Simulation summary

crystal & space group & functional & formation energy [eV/atom] \\
\hline
orthorhombic TaNbZr$_2$Ti$_4$As$_4$ & No. 38 & GGA-PBEsol & -0.85 \\